Computed values

tetragonal Th2Au3N2 [I4/mmm, tetragonal] was studied in r²SCAN, where its density equals 12.62 g/cm³, its cohesive energy equals 5.65 eV/atom and its states at Fermi level equals 0.168 per eV per atom.
Within r2SCAN+rVV10, trigonal Li2HfI6 [P-31m, trigonal] is found to have a density of 5.34 g/cm³, an energy above competing phases of 63 meV/atom and a cohesive energy of 3.21 eV/atom.